Calculated properties

| crystal | symmetry | case | theory | remark | work function [eV] |
|---|---|---|---|---|---|
| PdAuAgCu(110) | No. 99 | 4.0 Å thick layer | r2SCAN | doubtful | 4.92 |